Computed values

Formula & Case & Method & Remark & Initial-state O 1s binding-energy shift (relative to its element's mean in the defect-free film) [eV] & Initial-state O 1s binding-energy shift (relative to the same atom without the defect) [eV] \\
\hline
a-InGaZnO$_4$ at a low density of 5.24 g/cm³ & O atom (bonded to 2 Ga and 1 Zn; to 1 In, 1 Ga and 1 Zn without the defect; 1.89 Å from the defect) at an O vacancy (charge +2; the missing O was bonded to 2 Ga and 1 Zn; nearest metals Ga at 2.2 Å, Zn at 2.3 Å, Ga at 2.6 Å, Zn at 3.0 Å and Ga at 3.3 Å) & r²SCAN & not checked against measurements; a learned potential made the glass; the structure isn't a minimum in HSE06; includes a lasting rearrangement of the glass; without the cell's charged background, about 0.2 eV higher per unit of positive charge; with the core hole its sign may differ & 0.07 & 0.57 \\